Cu<sub>3</sub>AgMo<sub>2</sub>Te<sub>8</sub> (F222) by SG4 (remark: doubtful: it includes the strain energy of another functional's geometry) → energy relative to the composition-weighted average of Cu<sub>2</sub>MoTe<sub>4</sub> and Ag<sub>2</sub>MoTe<sub>4</sub> in their P-42m forms 0.974 meV/atom